We ran transition-state theory on r2SCAN-D4//PBE0-D3(BJ) on the gas-phase reaction AlCl2(NHEt) → AlCl2(NH2) + C2H4 (remark: not checked against measurements) and found that its log10 of the high-pressure-limit rate constant in s⁻¹ at 200 °C is -20.0, its log10 of the high-pressure-limit rate constant in s⁻¹ at 300 °C is -14.1 and its log10 of the high-pressure-limit rate constant in s⁻¹ at 400 °C is -10.0.

We ran transition-state theory on PBE0-D3(BJ) on the gas-phase reaction Be(NEt2)2 → Be(NHEt)(NEt2) + C2H4 (remark: not checked against measurements) and found that its log10 of the high-pressure-limit rate constant in s⁻¹ at 200 °C is -17.9, its log10 of the high-pressure-limit rate constant in s⁻¹ at 300 °C is -12.4 and its log10 of the high-pressure-limit rate constant in s⁻¹ at 400 °C is -8.5.

We ran transition-state theory on CCSD(T)//PBE0-D3(BJ) on the gas-phase reaction AsH2Et → AsH + C2H6 (remark: not checked against measurements; the products need a change of spin) and found that its log10 of the high-pressure-limit rate constant in s⁻¹ at 200 °C is -9.0, its log10 of the high-pressure-limit rate constant in s⁻¹ at 300 °C is -5.1 and its log10 of the high-pressure-limit rate constant in s⁻¹ at 400 °C is -2.3.

When the gas-phase reaction B(iBu)Cl2 → BHCl2 + Me2C=CH2 is calculated with transition-state theory on ωB97M(2)//PBE0-D3(BJ) (remark: not checked against measurements), the log10 of the high-pressure-limit rate constant in s⁻¹ at 200 °C is -3.4, the log10 of the high-pressure-limit rate constant in s⁻¹ at 300 °C is -0.6 and the log10 of the high-pressure-limit rate constant in s⁻¹ at 400 °C is 1.4.

We ran transition-state theory on r2SCAN-D4//PBE0-D3(BJ) on the gas-phase reaction TiHI3 → TiI2 + HI (remark: not checked against measurements; the saddle lies below the separated products; the functionals disagree widely; the program warned about an electronic state; the products need a change of spin) and found that its log10 of the high-pressure-limit rate constant in s⁻¹ at 200 °C is -9.7, its log10 of the high-pressure-limit rate constant in s⁻¹ at 300 °C is -5.5 and its log10 of the high-pressure-limit rate constant in s⁻¹ at 400 °C is -2.5.

When the gas-phase reaction SnH3(NMe2) → SnH2 + HNMe2 is calculated with transition-state theory on PBE0-D3(BJ) (remark: not checked against measurements), the log10 of the high-pressure-limit rate constant in s⁻¹ at 200 °C is -5.9, the log10 of the high-pressure-limit rate constant in s⁻¹ at 300 °C is -2.6 and the log10 of the high-pressure-limit rate constant in s⁻¹ at 400 °C is -0.2.

We ran transition-state theory on ωB97M-V//PBE0-D3(BJ) on the gas-phase reaction ZnH(NEt2) → ZnH2 + EtN=CHMe (remark: not checked against measurements) and found that its log10 of the high-pressure-limit rate constant in s⁻¹ at 200 °C is -5.0, its log10 of the high-pressure-limit rate constant in s⁻¹ at 300 °C is -1.7 and its log10 of the high-pressure-limit rate constant in s⁻¹ at 400 °C is 0.6.

We ran transition-state theory on CCSD(T)//PBE0-D3(BJ) on the gas-phase reaction Hf(nPr)(NMe2)3 → HfH(NMe2)3 + propene (remark: not checked against measurements) and found that its log10 of the high-pressure-limit rate constant in s⁻¹ at 200 °C is -2.6, its log10 of the high-pressure-limit rate constant in s⁻¹ at 300 °C is 0.2 and its log10 of the high-pressure-limit rate constant in s⁻¹ at 400 °C is 2.1.

When the gas-phase reaction Mg(NEt2)2 → MgH(NEt2) + EtN=CHMe is calculated with transition-state theory on CCSD(T)//PBE0-D3(BJ) (remark: not checked against measurements; the saddle lies below the separated products), the log10 of the high-pressure-limit rate constant in s⁻¹ at 200 °C is -1.1, the log10 of the high-pressure-limit rate constant in s⁻¹ at 300 °C is 1.5 and the log10 of the high-pressure-limit rate constant in s⁻¹ at 400 °C is 3.3.

We ran transition-state theory on PBE0-D3(BJ) on the gas-phase reaction Sc(iPr)3 → ScH(iPr)2 + propene (remark: not checked against measurements; the saddle lies below the separated products) and found that its log10 of the high-pressure-limit rate constant in s⁻¹ at 200 °C is 4.8, its log10 of the high-pressure-limit rate constant in s⁻¹ at 300 °C is 6.2 and its log10 of the high-pressure-limit rate constant in s⁻¹ at 400 °C is 7.2.

We ran transition-state theory on ωB97M-V//PBE0-D3(BJ) on the gas-phase reaction Si(nPr)(NMe2)3 → SiH(NMe2)3 + propene (remark: not checked against measurements) and found that its log10 of the high-pressure-limit rate constant in s⁻¹ at 200 °C is -25.1, its log10 of the high-pressure-limit rate constant in s⁻¹ at 300 °C is -18.5 and its log10 of the high-pressure-limit rate constant in s⁻¹ at 400 °C is -13.8.

When the gas-phase reaction Ga(iPr)3 → GaH(iPr)2 + propene is calculated with transition-state theory on ωB97M-V//PBE0-D3(BJ) (remark: not checked against measurements), the log10 of the high-pressure-limit rate constant in s⁻¹ at 200 °C is -2.5, the log10 of the high-pressure-limit rate constant in s⁻¹ at 300 °C is 0.3 and the log10 of the high-pressure-limit rate constant in s⁻¹ at 400 °C is 2.2.

We ran transition-state theory on ωB97M-V//PBE0-D3(BJ) on the gas-phase reaction Se(NEt2)2 → Se(NHEt)(NEt2) + C2H4 (remark: not checked against measurements) and found that its log10 of the high-pressure-limit rate constant in s⁻¹ at 200 °C is -17.0, its log10 of the high-pressure-limit rate constant in s⁻¹ at 300 °C is -11.7 and its log10 of the high-pressure-limit rate constant in s⁻¹ at 400 °C is -7.9.

When the gas-phase reaction BCl2(OEt) → BCl2(OH) + C2H4 is calculated with transition-state theory on ωB97M-V//PBE0-D3(BJ) (remark: not checked against measurements), the log10 of the high-pressure-limit rate constant in s⁻¹ at 200 °C is -14.2, the log10 of the high-pressure-limit rate constant in s⁻¹ at 300 °C is -9.3 and the log10 of the high-pressure-limit rate constant in s⁻¹ at 400 °C is -5.8.

We ran transition-state theory on ωB97M-V//PBE0-D3(BJ) on the gas-phase reaction SiH3(vinyl) → SiH4 + C2H2 (remark: not checked against measurements) and found that its log10 of the high-pressure-limit rate constant in s⁻¹ at 200 °C is -29.0, its log10 of the high-pressure-limit rate constant in s⁻¹ at 300 °C is -21.5 and its log10 of the high-pressure-limit rate constant in s⁻¹ at 400 °C is -16.2.

We ran transition-state theory on PBE0-D3(BJ) on the gas-phase reaction GaH2(NMe2) → GaH3 + MeN=CH2 (remark: not checked against measurements) and found that its log10 of the high-pressure-limit rate constant in s⁻¹ at 200 °C is -4.3, its log10 of the high-pressure-limit rate constant in s⁻¹ at 300 °C is -1.2 and its log10 of the high-pressure-limit rate constant in s⁻¹ at 400 °C is 1.0.

We ran transition-state theory on ωB97M(2)//PBE0-D3(BJ) on the gas-phase reaction SnCl3(NEtMe) → SnHCl3 + MeN=CHMe (remark: not checked against measurements) and found that its log10 of the high-pressure-limit rate constant in s⁻¹ at 200 °C is -11.9, its log10 of the high-pressure-limit rate constant in s⁻¹ at 300 °C is -7.5 and its log10 of the high-pressure-limit rate constant in s⁻¹ at 400 °C is -4.4.

When the gas-phase reaction SiMe3(iBu) → SiHMe3 + Me2C=CH2 is calculated with transition-state theory on CCSD(T)//PBE0-D3(BJ) (remark: not checked against measurements), the log10 of the high-pressure-limit rate constant in s⁻¹ at 200 °C is -25.1, the log10 of the high-pressure-limit rate constant in s⁻¹ at 300 °C is -18.5 and the log10 of the high-pressure-limit rate constant in s⁻¹ at 400 °C is -13.8.

When the gas-phase reaction BH2(nPr) → BH + C3H8 is calculated with transition-state theory on ωB97M-V//PBE0-D3(BJ) (remark: not checked against measurements), the log10 of the high-pressure-limit rate constant in s⁻¹ at 200 °C is -30.2, the log10 of the high-pressure-limit rate constant in s⁻¹ at 300 °C is -22.6 and the log10 of the high-pressure-limit rate constant in s⁻¹ at 400 °C is -17.3.

We ran transition-state theory on ωB97M(2)//PBE0-D3(BJ) on the gas-phase reaction TaCl4(NMe2) → TaHCl4 + MeN=CH2 (remark: not checked against measurements; the saddle lies below the separated products) and found that its log10 of the high-pressure-limit rate constant in s⁻¹ at 200 °C is -7.5, its log10 of the high-pressure-limit rate constant in s⁻¹ at 300 °C is -3.9 and its log10 of the high-pressure-limit rate constant in s⁻¹ at 400 °C is -1.4.

We ran transition-state theory on ωB97M-V//PBE0-D3(BJ) on the gas-phase reaction Y(OMe)3 → YH(OMe)2 + HCHO (remark: not checked against measurements; the saddle lies below the separated products) and found that its log10 of the high-pressure-limit rate constant in s⁻¹ at 200 °C is -11.0, its log10 of the high-pressure-limit rate constant in s⁻¹ at 300 °C is -5.9 and its log10 of the high-pressure-limit rate constant in s⁻¹ at 400 °C is -2.4.

When the gas-phase reaction AlH2(SH) → AlH + H2S is calculated with transition-state theory on PBE0-D3(BJ) (remark: not checked against measurements), the log10 of the high-pressure-limit rate constant in s⁻¹ at 200 °C is -15.6, the log10 of the high-pressure-limit rate constant in s⁻¹ at 300 °C is -10.4 and the log10 of the high-pressure-limit rate constant in s⁻¹ at 400 °C is -6.8.

We ran transition-state theory on PBE0-D3(BJ) on the gas-phase reaction TiCl3(OiPr) → TiHCl3 + Me2CO (remark: not checked against measurements; the saddle lies below the separated products; a structure keeps a stray imaginary mode) and found that its log10 of the high-pressure-limit rate constant in s⁻¹ at 200 °C is -9.7, its log10 of the high-pressure-limit rate constant in s⁻¹ at 300 °C is -5.7 and its log10 of the high-pressure-limit rate constant in s⁻¹ at 400 °C is -2.8.

When the gas-phase reaction AlCl2(StBu) → AlCl2(SH) + Me2C=CH2 is calculated with transition-state theory on ωB97M(2)//PBE0-D3(BJ) (remark: not checked against measurements), the log10 of the high-pressure-limit rate constant in s⁻¹ at 200 °C is -8.7, the log10 of the high-pressure-limit rate constant in s⁻¹ at 300 °C is -4.7 and the log10 of the high-pressure-limit rate constant in s⁻¹ at 400 °C is -1.8.

We ran transition-state theory on ωB97M(2)//PBE0-D3(BJ) on the gas-phase reaction ZnH(OiPr) → ZnH(OH) + propene (remark: not checked against measurements) and found that its log10 of the high-pressure-limit rate constant in s⁻¹ at 200 °C is -14.5, its log10 of the high-pressure-limit rate constant in s⁻¹ at 300 °C is -9.5 and its log10 of the high-pressure-limit rate constant in s⁻¹ at 400 °C is -6.0.

We ran transition-state theory on PBE0-D3(BJ) on the gas-phase reaction Ti(C5Me5)(OtBu)3 → Ti(C5Me5)(OH)(OtBu)2 + Me2C=CH2 (remark: not checked against measurements) and found that its log10 of the high-pressure-limit rate constant in s⁻¹ at 200 °C is -11.7, its log10 of the high-pressure-limit rate constant in s⁻¹ at 300 °C is -7.2 and its log10 of the high-pressure-limit rate constant in s⁻¹ at 400 °C is -4.1.

We ran transition-state theory on PBE0-D3(BJ) on the gas-phase reaction Y(OEt)3 → YH(OEt)2 + MeCHO (remark: not checked against measurements; the saddle lies below the separated products) and found that its log10 of the high-pressure-limit rate constant in s⁻¹ at 200 °C is -8.3, its log10 of the high-pressure-limit rate constant in s⁻¹ at 300 °C is -3.5 and its log10 of the high-pressure-limit rate constant in s⁻¹ at 400 °C is -0.1.

We ran transition-state theory on CCSD(T)//PBE0-D3(BJ) on the gas-phase reaction VO(OiPr)3 → VO(OH)(OiPr)2 + propene (remark: not checked against measurements) and found that its log10 of the high-pressure-limit rate constant in s⁻¹ at 200 °C is -12.7, its log10 of the high-pressure-limit rate constant in s⁻¹ at 300 °C is -8.0 and its log10 of the high-pressure-limit rate constant in s⁻¹ at 400 °C is -4.6.

When the gas-phase reaction ZrCl3(OiPr) → ZrHCl3 + Me2CO is calculated with transition-state theory on ωB97M-V//PBE0-D3(BJ) (remark: not checked against measurements; the saddle lies below the separated products; a structure keeps a stray imaginary mode), the log10 of the high-pressure-limit rate constant in s⁻¹ at 200 °C is -9.8, the log10 of the high-pressure-limit rate constant in s⁻¹ at 300 °C is -4.9 and the log10 of the high-pressure-limit rate constant in s⁻¹ at 400 °C is -1.4.

When the gas-phase reaction ZnCl(OEt) → ZnHCl + MeCHO is calculated with transition-state theory on PBE0-D3(BJ) (remark: not checked against measurements), the log10 of the high-pressure-limit rate constant in s⁻¹ at 200 °C is -2.7, the log10 of the high-pressure-limit rate constant in s⁻¹ at 300 °C is 0.1 and the log10 of the high-pressure-limit rate constant in s⁻¹ at 400 °C is 2.1.

When the gas-phase reaction BH2(NEtMe) → BH2(NHMe) + C2H4 is calculated with transition-state theory on r2SCAN-D4//PBE0-D3(BJ) (remark: not checked against measurements), the log10 of the high-pressure-limit rate constant in s⁻¹ at 200 °C is -23.8, the log10 of the high-pressure-limit rate constant in s⁻¹ at 300 °C is -17.2 and the log10 of the high-pressure-limit rate constant in s⁻¹ at 400 °C is -12.4.

We ran transition-state theory on ωB97M-V//PBE0-D3(BJ) on the gas-phase reaction Hf(nPr)(OMe)3 → HfH(OMe)3 + propene (remark: not checked against measurements) and found that its log10 of the high-pressure-limit rate constant in s⁻¹ at 200 °C is -2.7, its log10 of the high-pressure-limit rate constant in s⁻¹ at 300 °C is 0.1 and its log10 of the high-pressure-limit rate constant in s⁻¹ at 400 °C is 2.0.